DFT results

MoTlOI4 (C2) by optB86b-vdW+U (remark: not the ground state) -> magnetization M 0.14 μB/atom
FeNiTi2O6 (R3) by BEEF-vdW (remark: doubtful: the cell isn't fully relaxed) -> magnetization M 0.60 μB/atom
MgNi3 (P6_3/mmc) by PBEsol -> magnetization M 0.29 μB/atom
Co4CuGa5 (P4/mmm) by PBEsol -> magnetization M 0.04 μB/atom
FeIr2Pt, (100)-oriented film, roughly 8 Å in thickness, outermost Fe sites occupied by Mn by LDA -> magnetization M 0.89 μB/atom
AgCuF3(100) surface (Pnma), d_slab = 5.5 Å by HSE06 (remark: doubtful) -> magnetization M 0.20 μB/atom
Ni3Co (P6_3/mmc) by PBEsol+SOC -> magnetization M 0.90 μB/atom; vs expt.: Co0.25Ni0.75 (alloy, Fm-3m): saturation moment per atom 0.89 μB
Co3Ag2Cu2 (R3m) by PBEsol -> magnetization M 0.70 μB/atom
TaNbCrFe (P4mm) by r2SCAN -> magnetization M 0.26 μB/atom
Sr2CuGe2O7(100) surface (P-42_1m), d_slab = 8.3 Å by SOGGA -> magnetization M 0.08 μB/atom
TaV3Te8 (R-3m) by LDA -> magnetization M 0.28 μB/atom
Cs4RuO4 (C2/m) by HISS -> magnetization M 0.22 μB/atom
BaCa2RuFe2O9 (P3m1) by OFR2 -> magnetization M 0.68 μB/atom
VRhSb(110) surface (F-43m), d_slab = 10.6 Å by LDA -> magnetization M 0.32 μB/atom
TiAgIn (C2/m) by HSE06 -> magnetization M 0.40 μB/atom
CsNiI3 (P6_3/mmc) by MS-PBEl (remark: not the ground state) -> magnetization M 0.40 μB/atom
Li3SmBi2 (P-3m1) by LDA+U -> magnetization M 0.96 μB/atom
Tl2MnCl2Br4(101) surface (I4/mmm), d_slab = 17.1 Å by HISS -> magnetization M 0.33 μB/atom
FeN4(110) surface (P-1), d_slab = 7.1 Å by HSEsol -> magnetization M 0.30 μB/atom
PtV2Se6 (C2/m) by r2SCAN -> magnetization M 0.25 μB/atom
AgCrTe2 (R-3m) by r²SCAN+SOC -> magnetization M 0.75 μB/atom
PdNiCu2 (R-3m), (10-10) surface, 4.5 Å film by HSE06 -> magnetization M 0.26 μB/atom
Co2Pt2NiAl, (010)-oriented film, thickness ≈ 7 Å, indices referred to the ordered cell, Cu substituted for the outermost Al by HISS -> magnetization M 0.92 μB/atom
Mn2Ge (Fmmm) by r2SCAN -> magnetization M 2.31 μB/atom